Calculated properties

(001)-oriented HfNbSn surface (I4/mmm), film thickness 7.6 Å by DFT (LDA) -> work function Φ 4.5 eV
(11-20)-oriented LaTaSi3 surface (P6_3/mmc), film thickness 9.3 Å by optB88-vdW -> work function Φ 4.5 eV
(11-20)-oriented Ti2AgCu3 surface (P3m1), film thickness 6.7 Å by hybrid DFT (HSE06) -> work function Φ 3.9 eV
(11-20)-oriented NaFeH3 surface (P6_3/mmc), film thickness 7.5 Å by hybrid DFT (HSE06) (remark: doubtful: the cells may be in different spin or electronic states, so their differences needn't come from the stated change) -> work function Φ 3.3 eV
(10-11)-oriented Ta5Ni8 surface (R-3m), film thickness 8.1 Å by DFT (r2SCAN) -> work function Φ 4.6 eV
Pd6Cu5Ge, (010) film, about 13 Å thick (on the ordered crystal's own axes), with Pt for the outermost Cu by DFT (PBEsol) -> work function Φ 5.6 eV
WSeTe, Ga substituting for W (GaW) in a sheet, 25% Ga doping by HISS (remark: doubtful) -> work function Φ 5.6 eV
LaSb, (110) film, ~15 Å thick, outermost La replaced by Gd by hybrid DFT (HSE06) -> work function Φ 3.7 eV
(010)-oriented V9W surface (P2_1/m), film thickness 6.3 Å by WC -> work function Φ 4.5 eV
Au6CuIn2 (P42/mnm), (001) surface, 4.0 Å film by HISS (remark: doubtful) -> work function Φ 4.0 eV
(110)-oriented FeCoZn surface (I4mm), film thickness 10.1 Å by DFT (r2SCAN) -> work function Φ 5.0 eV
Mg4NiO5 (C2/m), (100) surface, 4.3 Å film by r2SCAN+rVV10 (remark: doubtful) -> work function Φ 4.2 eV
(10-10)-oriented TiV2 surface (P6_3/mmc), film thickness 13.0 Å by r2SCAN+D3(BJ) -> work function Φ 4.0 eV
(001)-oriented PdAg2 surface (Pnma), film thickness 4.5 Å by DFT (PBEsol) (remark: doubtful) -> work function Φ 4.8 eV
(110)-oriented Co2PtCu2 surface (Immm), film thickness 8.4 Å by DFT (r2SCAN) -> work function Φ 5.1 eV
CV2 (Pbcn), (110) surface, 10.6 Å film by DFT (PBEsol) -> work function Φ 3.2 eV